DFT results

[LAK ΔSCF on r2SCAN geometries] amorphous InGaZnO4 of low density (5.53 g/cm³), O atom (of a hydroxyl; neighbours Zn at 1.99 Å (which has 4 O), Ga at 2.07 Å (5 O), In at 2.22 Å (3 O); H at 0.970 Å; 0.97 Å from the defect) at interstitial H (charge -1; as a hydroxyl; nearest metals Zn at 2.5 Å, Ga at 2.6 Å, In at 2.7 Å, Zn at 2.8 Å and Ga at 3.0 Å) (remark: a learned potential made the glass; the structure isn't a minimum in HSE06; metals trap two of the electrons, and in HSE06 such forms are almost never as stable as charge +1; includes a lasting rearrangement of the glass; without the cell's charged background, about 0.2 eV higher per unit of positive charge): O 1s core-level binding energy shift relative to the O average in the defect-free film = 2.32 eV
[HSE06 ΔSCF on r2SCAN geometries] alpha-quartz SiO₂ in P3₂21, silicon-site tin, charge 0, atom: O with 1 Si at 1.61 Å and 1 Sn at 1.91 Å, 1.9 Å from the defect (remark: such values missed their lab check): ΔBE(O 1s) vs. defect-free bulk = -0.52 eV
[HSE06 ΔSCF] SiO₂ on (110) silicon, O atom (bonded to 2 Si at 1.62 to 1.66 Å with an angle of 142°; 3.3 Å from the defect's centre; 0.9 Å into the amorphous SiO2 from the interface) at a Si dangling bond (backed by three Si, a centre of the Pb family) (charge 0; spin moment 1 μB; 0.8 Å into the Si from the interface) in a stack (remark: atoms' shifts narrowly missed their lab check; one small model of the interface; the mean of any spin-split line): O 1s binding energy shift with respect to the same atom without the defect = 0.01 eV
[HSE06 ΔSCF on r2SCAN+rVV10 geometries] hydroxylated monoclinic HfO₂(1̄11) surface (2.3 terminal OH/nm², 2.3 bridging OH/nm²), O atom (bonded to C, and to Hf of the surface) of intact adsorbed acetic acid, coverage 0.76 per nm² (remark: not checked against measurements; at best metastable, as a reacted form is lower): O 1s binding energy shift relative to O bonded to C in gas-phase AcOH = -0.78 eV
[PBEsol ΔSCF on r2SCAN+rVV10 geometries] H-terminated Si(110) (one H per top-layer Si atom), O atom (in C5H9O2; bonded to H and C; donating an H bond to O) of reacted acetylacetone (enol) (turned into C5H9O2 (with H from the slab, on Si)), coverage 0.80 per nm² (remark: not checked against measurements; other products may be lower): core-level O 1s binding-energy shift (relative to O bonded to H and C in gaseous Hacac) = -0.98 eV
[r2SCAN ΔSCF on HSE06 geometries] Al2O3/SiO2 on Si(001), O atom (bonded to 2 Si at 1.62 to 1.63 Å with an angle of 124°; 1.7 Å into the amorphous SiO2 from the SiO2/Al2O3 interface nearest the channel's upper face) in a stack (remark: atoms' shifts narrowly missed their lab check; one small model of the interface): O 1s XPS chemical shift referenced to the mean line in the interior of the amorphous SiO₂ above the channel = -0.17 eV
[r2SCAN ΔSCF on r2SCAN+rVV10 geometries] Ru(0001)-p(2×2)-O (θ = 1/4, hcp sites), O atom (in OS; bonded to S, and to Ru of the surface) of reacted SOCl2 (split into OS (on Ru) and 2 × Cl (on Ru)), coverage 0.99 per nm² (remark: not checked against measurements; other products may be lower): O 1s core-electron binding energy shift (ΔCEBE) relative to O bound to S in an isolated SOCl₂ molecule once the adsorbate-free substrate's work function is added = -4.03 eV, O 1s binding-energy shift excluding final-state relaxation, relative to O bound to S in gaseous SOCl₂ and aligned to the vacuum level by adding the adsorbate-free work function = -0.48 eV, final-state contribution to the O 1s core-level shift relative to O bonded to S in gas-phase SOCl₂, with the work function of the adsorbate-free surface added = -3.55 eV
[HSE06 ΔSCF on r2SCAN geometries] amorphous 2:1:1 indium-gallium-zinc oxide, O atom (neighbours Ga at 1.87 Å (which has 3 O), Zn at 2.02 Å (4 O), In at 2.22 Å (5 O), In at 2.31 Å (6 O); 2.91 Å from the defect) at interstitial H (charge -1; as H on metal; nearest metals Ga at 1.5 Å, In at 2.3 Å, In at 2.9 Å, In at 3.1 Å and In at 3.3 Å) (remark: not checked against measurements; a learned potential made the glass; usually not the lowest form at this charge; includes a lasting rearrangement of the glass; without the cell's charged background, about 0.2 eV higher per unit of positive charge): O 1s core-level binding energy shift relative to the O average in the defect-free film = 0.54 eV
[HSE06 ΔSCF] a-HfO₂/a-Al₂O₃ stack, O atom (bonded to 3 Hf at 2.03 to 2.12 Å; 2.8 Å from the defect's centre; 5.8 Å into the amorphous HfO2 from the interface) at interstitial H (charge -1; 4.2 Å into the amorphous HfO2 from the interface) in a stack (remark: atoms' shifts narrowly missed their lab check; one small model of the interface; includes a wider rearrangement of the stack): O 1s binding energy shift with respect to the same atom without the defect = -0.12 eV